1. Ba3MnO9Sn2 (P-3m1), Bi_{Sn} center, 1 in every 4 substituted: SOGGA net spin magnetic moment per cell 6.921 μB, maximum local spin moment 2.946 μB
2. As2K2PbSn (P3m1), (11-20) face, 6.3 Å thick: HISS+SOC calculated minimum vertical band gap 0.930 eV
3. As4Hg2SiSn (Fmm2): BEEF-vdW DOS within ~0.4 eV of EF 0.195 states/eV per atom
4. AlMnSi (P4/nmm), (001) face, 11.4 Å thick: HSE DOS within ~0.2 eV of EF 0.267 states/eV per atom, spin polarization around the Fermi energy -6.35 %, maximum local spin moment 3.359 μB
5. InPd2 (Pnma), (010) face, 4.2 Å thick: HSE calculated Eg 0.0 eV
6. CrS8Sb3 (R-3m), 2D form, thickness 1 layer: rVV10 cleavage energy 0.4 J/m2
7. AuAlS2 (R-3m), neutral Ar interstitial, 64-atom cell, from the pure elements: GGA-PBEsol energy of formation 2.3 eV
8. CsCd4P2Bi (C2/m): GGA-PBEsol cell length a 7.715 Å, unit cell dimension b 4.455 Å, length of lattice vector c 13.38 Å, theoretical density 6.279 g cm⁻³, mean NN distance 2.755 Å, mean nearest-neighbour (NN) distance of cesium for a coordination number of 12 3.780 Å
9. CNbSnTi (P-6m2), Ga_{Sn} center (next to 6 Nb and 6 Sn), 1 in every 8 substituted: GGA-PBEsol DOS within ~0.4 eV of EF 0.487 states/eV per atom
10. Pd5Ag4 (I4/mmm), (100) surface, 8.4 Å film: r²SCAN DOS within ~0.2 eV of EF 0.696 states/eV per atom
11. AgBiNi2Pd4 (P4/mmm): r²SCAN longitudinal wave speed cL in a polycrystal 4.109 km s⁻¹, vt (polycrystal) 1.905 km s⁻¹, Debye temperature from elastic wave velocities 257.1 K
12. Pd3Se2Tl2 (R-3m): HSE B0 51 GPa
13. CaSr4Zn (P4/mmm): DFT-LDA V/N 38 Å³/atom
14. BaCu2HfSe4 (I222): HISS CBM effective mass 0.53 m0
15. Al2B2CoMn2 (Cmmm), (100) face, 7.1 Å thick: HSE DOS within ~0.2 eV of EF 0.200 states/eV per atom, spin polarization around the Fermi energy 15.36 %, maximum local spin moment 3.686 μB
16. Ir2NbSb2Y (Pmn21), (010) face, 9.0 Å thick: revTPSS VBM depth below vacuum 3.4 eV